First-principles data

As measured, CaMgSiO4 (Pnma) has a formation enthalpy of -540.6 kcal/mol (monticellite, 298 K). r²SCAN gives monticellite (calcium magnesium orthosilicate) a formation energy of -3.22 eV per atom. DD-r2SCANH with spin-orbit coupling predicts that monoclinic Ba2Cu2O3 (space group C2/m) has a theoretical band gap of 4.38 eV.